DFT results

Calculations on MgCr3(SO4)6 (R3) with r2SCAN+U yield an n-type DOS effective mass of 4.6 m_0, a N_c at 300 K of 2.4e+20 cm⁻³, a CB1–CB2 separation within the CBM spin channel of 2.73 eV, a separation between the spin-up and spin-down conduction band minima of 2.48 eV, a hole effective mass of 12 m_0 and a density of states effective mass of holes of 8.0 m_0.
With r2SCAN+U, we obtain for NiTiWO6 (P-31c) an n-type DOS effective mass of 10 m_0, a N_c at 300 K of 8.5e+20 cm⁻³, a CB1–CB2 separation within the CBM spin channel of 0.05 eV, a hole effective mass of 3.4 m_0, a density of states effective mass of holes of 9.5 m_0 and a valence band effective density of states N_v at 300 K of 7.4e+20 cm⁻³.
With r2SCAN meta-GGA, we obtain for CaAuP (Pnma) an n-type DOS effective mass of 0.59 m_0, a N_c at 300 K of 1.1e+19 cm⁻³, an energy of the next conduction band above the lowest one of 0.49 eV, a hole effective mass of 0.80 m_0, a density of states effective mass of holes of 2.1 m_0 and a valence band effective density of states N_v at 300 K of 7.5e+19 cm⁻³.
With r2SCAN meta-GGA, we obtain for BaPdO2 (Cmcm) an n-type DOS effective mass of 5.1 m_0, a N_c at 300 K of 2.9e+20 cm⁻³, an energy of the next conduction band above the lowest one of 0.20 eV, a hole effective mass of 1.1 m_0, a density of states effective mass of holes of 4.4 m_0 and a valence band effective density of states N_v at 300 K of 2.3e+20 cm⁻³.
With r2SCAN+rVV10, we obtain for Ca3EuBi2O (I4mm) an n-type DOS effective mass of 0.24 m_0, a N_c at 300 K of 3e+18 cm⁻³, a CB1–CB2 separation within the CBM spin channel of 0.70 eV, a hole effective mass of 13 m_0, a density of states effective mass of holes of 11 m_0 and a valence band effective density of states N_v at 300 K of 9.3e+20 cm⁻³.
Calculations on Nb4Co5Bi5 (I-4) with r2SCAN meta-GGA yield an n-type DOS effective mass of 3.3 m_0, a N_c at 300 K of 1.5e+20 cm⁻³, an energy of the next conduction band above the lowest one of 0.02 eV, a hole effective mass of 2.1 m_0, a density of states effective mass of holes of 6.1 m_0 and a valence band effective density of states N_v at 300 K of 3.7e+20 cm⁻³.
With r2SCAN+rVV10, we obtain for C12H12Cl2N4O4Pd (Cc) an n-type DOS effective mass of 5.6 m_0, a N_c at 300 K of 3.3e+20 cm⁻³, an energy of the next conduction band above the lowest one of 0.00 eV, a density of states effective mass of holes of 21 m_0, a valence band effective density of states N_v at 300 K of 2.4e+21 cm⁻³ and an energy offset between the first and second valence bands of 0.00 eV.
With r2SCAN meta-GGA, we obtain for Ca2LaCu2GaO7 (P1) an n-type DOS effective mass of 2.0 m_0, a N_c at 300 K of 7e+19 cm⁻³, a CB1–CB2 separation within the CBM spin channel of 0.24 eV, a separation between the spin-up and spin-down conduction band minima of 0.01 eV, a hole effective mass of 0.58 m_0 and a density of states effective mass of holes of 1.3 m_0.
With r2SCAN meta-GGA, we obtain for cubic double perovskite strontium magnesium tungstate an n-type DOS effective mass of 4.1 m_0, a N_c at 300 K of 2.1e+20 cm⁻³, an energy of the next conduction band above the lowest one of 0.14 eV, a hole effective mass of 2.0 m_0, a density of states effective mass of holes of 5.7 m_0 and a valence band effective density of states N_v at 300 K of 3.4e+20 cm⁻³.
With r2SCAN+rVV10, we obtain for CsTlGeI4 (I4mm) an n-type DOS effective mass of 0.81 m_0, a N_c at 300 K of 1.8e+19 cm⁻³, an energy of the next conduction band above the lowest one of 0.00 eV, a hole effective mass of 0.11 m_0, a density of states effective mass of holes of 0.43 m_0 and a valence band effective density of states N_v at 300 K of 7.1e+18 cm⁻³.
Calculations on Ba(VO)2(PO4)2 (P2_1/c) with r2SCAN+U yield an n-type DOS effective mass of 11 m_0, a N_c at 300 K of 9.3e+20 cm⁻³, a CB1–CB2 separation within the CBM spin channel of 0.00 eV, a density of states effective mass of holes of 20 m_0, a valence band effective density of states N_v at 300 K of 2.2e+21 cm⁻³ and a splitting between the top valence band and the next same-spin band of 0.00 eV.
Calculations on LiCmO2 (P21/c) with r2SCAN meta-GGA yield an n-type DOS effective mass of 0.88 m_0, a N_c at 300 K of 2.1e+19 cm⁻³, a CB1–CB2 separation within the CBM spin channel of 0.47 eV, a hole effective mass of 7.7 m_0, a density of states effective mass of holes of 7.3 m_0 and a valence band effective density of states N_v at 300 K of 4.9e+20 cm⁻³.
Calculations on LiUI4Cl2 (C2) with r2SCAN+rVV10 yield an n-type DOS effective mass of 17 m_0, a N_c at 300 K of 1.7e+21 cm⁻³, a CB1–CB2 separation within the CBM spin channel of 0.00 eV, a hole effective mass of 1.7 m_0, a density of states effective mass of holes of 3.5 m_0 and a valence band effective density of states N_v at 300 K of 1.6e+20 cm⁻³.
Calculations on Cs2RbVO4 (P2_1/m) with r2SCAN meta-GGA yield an n-type DOS effective mass of 2.1 m_0, a N_c at 300 K of 7.9e+19 cm⁻³, an energy of the next conduction band above the lowest one of 0.00 eV, a hole effective mass of 28 m_0, a density of states effective mass of holes of 24 m_0 and a valence band effective density of states N_v at 300 K of 2.9e+21 cm⁻³.
With r2SCAN meta-GGA, we obtain for Li2MgPt2O6 (C2/m) an n-type DOS effective mass of 4.9 m_0, a N_c at 300 K of 2.7e+20 cm⁻³, an energy of the next conduction band above the lowest one of 0.28 eV, a hole effective mass of 2.1 m_0, a density of states effective mass of holes of 2.5 m_0 and a valence band effective density of states N_v at 300 K of 9.7e+19 cm⁻³.
With r2SCAN+U, we obtain for CaUO3 (Pmma) an n-type DOS effective mass of 1.0 m_0, a N_c at 300 K of 2.5e+19 cm⁻³, a CB1–CB2 separation within the CBM spin channel of 0.35 eV, a hole effective mass of 21 m_0, a density of states effective mass of holes of 17 m_0 and a valence band effective density of states N_v at 300 K of 1.8e+21 cm⁻³.